Relaxed structures from a DFT study of the gas-phase reaction Mo(CO)5 + Si(OH)3(Si(OH)3) → Mo(Si(OH)3)2(CO)5; second reactant: a molecular model of an oxygen vacancy, surface modeled: silica

They can include metastable forms and fragments. Learned potentials proposed many of the starting structures.

A free molecule (5 C, 6 H, 1 Mo, 11 O and 2 Si atoms, singlet), relaxed in ωB97X-D3(BJ):
25
pbc="F F F"
Mo 0.689 -0.994 -0.001
C -0.652 -2.125 -1.084
O -1.367 -2.825 -1.625
C -0.285 -1.767 1.637
O -0.817 -2.245 2.524
C 1.865 -2.693 -0.003
O 2.513 -3.627 -0.007
C 2.221 -0.137 1.082
O 3.127 0.286 1.624
C 1.754 -0.351 -1.638
O 2.386 -0.018 -2.525
O -0.386 2.116 -1.613
H -0.005 2.544 -0.828
Si -0.817 0.547 -1.402
O -2.412 0.381 -0.934
H -3.05 0.573 -1.632
O -0.824 -0.021 -2.964
H -0.43 0.589 -3.597
O 0.311 0.76 2.965
H -0.398 0.605 3.598
Si -0.224 0.956 1.404
O 0.492 2.391 0.936
H 0.535 3.055 1.635
O -1.844 1.103 1.616
H -2.38 0.897 0.831

The reactants' complex (5 C, 6 H, 1 Mo, 11 O and 2 Si atoms, singlet), relaxed in ωB97X-D3(BJ):
25
pbc="F F F"
Mo -1.123 0.193 -1.616
C -1.953 -0.868 -3.041
O -2.44 -1.492 -3.879
C -0.799 -1.562 -0.673
O -0.657 -2.609 -0.215
C -1.561 1.876 -2.741
O -1.843 2.75 -3.418
C 0.702 -0.008 -2.552
O 1.684 -0.169 -3.112
C -2.929 0.332 -0.657
O -3.94 0.379 -0.124
O -0.199 1.534 0.042
H 0.378 2.251 -0.242
Si 0.16 0.881 1.542
O 0.731 2.186 2.362
H 1.428 2.006 3.004
O -1.23 0.262 2.128
H -2.002 0.827 2.235
Si 1.805 -0.754 1.55
O 2.47 -0.64 0.056
H 3.254 -1.154 -0.161
O 2.852 -0.272 2.73
H 3.105 -0.94 3.376
O 1.385 -2.278 1.97
H 0.724 -2.731 1.435
